First-principles data

Within rVV10, trigonal Al₆Ge₂Pd [P31m] is found to have an electronic density of states near the Fermi level (within about 0.4 eV) of 0.330 states/eV per atom.
Within rVV10, substitutional bismuth on the aluminum site in purple plague (AuAl₂) [Fm-3m] (sublattice concentration 1/32) (remark: doubtful: it includes the strain energy of another functional's geometry) is found to have a substitution energy E_sub of 1.52 eV.
The (110) surface of La3Ir3Ga2 [Cmcm] (7.8 Å film) was studied in hybrid DFT (HSE06), where its electronic density of states near the Fermi level (within about 0.2 eV) equals 0.483 states/eV per atom.
Within DFT (PBEsol), tetragonal ordered Ba₀.₅Ca₀.₅O [P4/mmm] is found to have a θD from the mean sound velocity of 399.9 K.
Within DFT (PBEsol), the (100) surface plane of orthorhombic Ba₃Ge₂In₂ [Immm] (11.2 Å film) is found to have an electronic density of states near the Fermi level (within about 0.2 eV) of 1.062 states/eV per atom.
The (110) surface of CuSnBiTe3 [P21/m] (7.7 Å film) was studied in DFT (PBEsol), where its specific surface energy equals 0.28 J/m2.
Within DFT (r2SCAN), the (001) surface plane of orthorhombic InNa₅O₄ [Pmmn] (10.9 Å film) is found to have a specific surface energy of 0.83 J/m2.
The (100) surface plane of monoclinic NO₅Sc₅ [C2/m] (9.4 Å film) was studied in DFT (r2SCAN), where its workfunction equals 2.54 eV.
In substituting for Cd in CdBi2 [I4122] (1 in 8) was studied in hybrid DFT (HSE06), where its substitution energy E_sub equals 0.01 eV.
The (10-11) surface plane of rhombohedral In₂NbSe₆Ta₂ [R32] (15.2 Å film) was studied in DFT (PBEsol), where its workfunction equals 4.20 eV.
The (11-20) surface plane of rhombohedral As₃Ga₃InP [R3m] (4.0 Å film) was studied in DFT (r2SCAN), where its specific surface energy equals 0.52 J/m2.
S substituting for N in CrWCN [P3m1] (1 in 9) was studied in DFT-LDA (remark: doubtful: it includes the strain energy of another functional's geometry), where its substitution energy E_sub equals 2.11 eV.
Within DFT (r2SCAN), the (11-20) surface of LaAuO [R-3m] (4.1 Å film) is found to have an ionization potential (IP) of 4.07 eV.
Within r²SCAN+rVV10, neutral antisite Lu on the Fe sublattice (Lu_Fe) (12-fold site) in hexagonal BFe₄Lu [P6/mmm] (36-atom cell) is found to have an electronic density of states near the Fermi level (within about 0.4 eV) of 0.519 states/eV per atom, a spin polarization P close to the Fermi level of -28.09 %, a total magnetization of the cell of 47.6 Bohr magnetons and a max. atomic spin moment ms of 2.767 Bohr magnetons.
Within DFT (r2SCAN), the (100) surface plane of orthorhombic La₆PtZn₅ [Cmmm] (7.8 Å film) is found to have an electronic density of states near the Fermi level (within about 0.2 eV) of 0.867 states/eV per atom.
Within hybrid DFT (HSE06), the (001) surface of Pb2CdS3 [Immm] (18.2 Å film) (remark: doubtful: it includes the strain energy of another functional's geometry) is found to have a specific surface energy of 0.34 J/m2.
The (0001) surface plane of hexagonal Ca₃Sn [P6₃/mmc] (8.3 Å film) was studied in DFT (r2SCAN), where its electronic density of states near the Fermi level (within about 0.2 eV) equals 0.437 states/eV per atom.
Within DFT (PBEsol), the (100) surface plane of tetragonal Sc₄SiTe₃ [I4/mmm] (5.7 Å film) is found to have a calculated electronic band gap of 0.00 eV.
Within HSE06+D3(BJ), a Bi-on-Te substitution (Bi_Te) (site 2 of 3) in trigonal Pt₂Se₅Te₃Ti₂ [P3m1] (1 in 9) is found to have a total magnetization of the cell of 0.570 Bohr magnetons and a max. atomic spin moment ms of 0.234 Bohr magnetons.
The (110) surface plane of tetragonal Mo₃Nb₂Ti [P4/mmm] (6.7 Å film) was studied in DFT (PBEsol) (remark: doubtful), where its electronic density of states near the Fermi level (within about 0.2 eV) equals 1.102 states/eV per atom.
A (11-20) surface slab of Ga₂Ir₂MgSc (about 9 Å thick) was studied in hybrid DFT (HSE06), where its calculated electronic band gap equals 0.00 eV.
Within DFT-LDA, a (110) film of MgY2Sc (about 7 Å thick, with Ag for the outermost Mg) is found to have an electronic density of states near the Fermi level (within about 0.2 eV) of 1.649 states/eV per atom.
Within PET-OMat-S (machine-learned potential), Sr7CaNi2S12 [R32] is found to have a transverse sound velocity vt of the polycrystalline aggregate of 2.606 km s⁻¹ and a θD from the mean sound velocity of 301.5 K.
The (010) surface of Ge4S2SeTe [P21/m] (7.8 Å film) was studied in WC, where its ionization potential (IP) equals 4.72 eV.
A Zn-on-Tl substitution (Zn_Tl) (site 1 of 2) in orthorhombic FrI₄Tl₃ [Cmmm] (1 in 12) was studied in hybrid DFT (HSE06), where its calculated largest gap near EF equals 1.520 eV, its calculated E_LUMO − E_HOMO equals 1.062 eV, its total magnetization of the cell equals 1 Bohr magnetons and its max. atomic spin moment ms equals 0.548 Bohr magnetons.
The (11-20) surface plane of rhombohedral Cd₂MgSe₅Zn₂ [R3m] (6.2 Å film) was studied in r²SCAN+D3(BJ)-ATM, where its specific surface energy equals 0.51 J/m2.
Within HSEsol, the (110) surface plane of monoclinic Pd₂Sr₂Zn₃ [C2/m] (11.4 Å film) is found to have a calculated electronic band gap of 0.00 eV.
The (010) surface of V3W3Cr2 [Immm] (8.5 Å film) was studied in DFT (PBEsol), where its specific surface energy equals 3.27 J/m2.
hexagonal AgCa₂P₃Zn₂ [P6₃/mmc] was studied in r²SCAN+rVV10, where its calculated E_LUMO − E_HOMO equals 0.000 eV.
The (001) surface plane of cubic F₆MoNa [Fm-3m] (4.2 Å film) was studied in DFT (r2SCAN), where its calculated electronic band gap equals 0.69 eV.
Within LMBJ, Be substituting for N in AgNCO [P21/m] (1 in 12) is found to have a total magnetization of the cell of 1 Bohr magnetons and a max. atomic spin moment ms of 0.185 Bohr magnetons.
Within r²SCAN+D3(BJ), a sheet of SnPtO4 [C2/m] (2 layers) is found to have a reciprocal of the direction-averaged inverse hole effective mass of 2.268 m_0.